Computed values

Q: What does DFT-HSE06 give for a Sc–B defect pair (Sc_Mg–B_Mg) in MgO (charge +1, spin 1/2, about Cs symmetry, nucleus: Sc with 6 O at 2.04 to 2.19 Å, part of the defect, 3.45 Å from the atom with the most spin) (remark: not checked against measurements; the sign means little, as η is near 1)?
A: The nuclear quadrupole coupling constant of ⁴⁵Sc is 11.0 MHz and the η_EFG is 0.96.